Simulation summary

Crystal & System & Functional & Remark & Result \\
\hline
non-crystalline HfO$_{2}$ carrying 6.7 OH per nm² of surface & surface Hf atom (bonded to 6 O, and to N of the adsorbate; 3.0 Å below the adsorbate-free surface's top heavy atom) beside the adsorbed product of the step O-H* + Hf(NMe2)4 → O-Hf(NMe2)3* + HNMe2, adsorbed at a surface density of 0.84 × 10¹⁴ per cm² & r²SCAN ΔSCF on r²SCAN+rVV10 geometries & its lab check passed, but had no case like this; one small patch, and a learned potential made the glass; the product may have lower forms; less sure for a transition metal in a compound & core-level Hf 4f7/2 binding-energy shift (relative to the substrate's own line) 0.52 eV; initial-state part of the Hf 4f7/2 shift (relative to the substrate's own line) 0.53 eV; final-state (screening) part of the Hf 4f7/2 shift (relative to the substrate's own line) -0.01 eV \\
SiO$_{2}$(101) (α-cristobalite, single SiOH: 4.9 nm⁻²) & Hf atom (in Cl3H2HfO3Si; bonded to O and 3 Cl, and to O of the surface) of the adsorbed product of the step Si-O-H* + HfCl4 → Si-O-HfCl3* + HCl (earlier: SiCl4 binds at O-H and loses Cl as HCl, then H2O replaces the grafted group's Cl with OH, releasing HCl (three times)), adsorbed at a surface density of 0.61 × 10¹⁴ per cm² & PBEsol ΔSCF on r²SCAN+rVV10 geometries & not checked against measurements; the product may have lower forms; less sure for a transition metal in a compound & core-level Hf 4f7/2 binding-energy shift (relative to Hf bonded to 4 Cl in gaseous HfCl4) -1.26 eV \\
β-Si$_{3}$N$_{4}$(0001) slab terminated by 6.0 NH$_{2}$ and 6.0 NH per square nanometer of surface & Hf atom (bonded to 4 O, and to N of the surface) of intact adsorbed Hf(OiPr)4, adsorbed at a surface density of 0.67 × 10¹⁴ per cm² & HSE06 ΔSCF on r²SCAN+rVV10 geometries & not checked against measurements; less sure for a transition metal in a compound & core-level Hf 4f7/2 binding-energy shift (relative to Hf bonded to 4 O in gaseous Hf(OiPr)4) -1.17 eV \\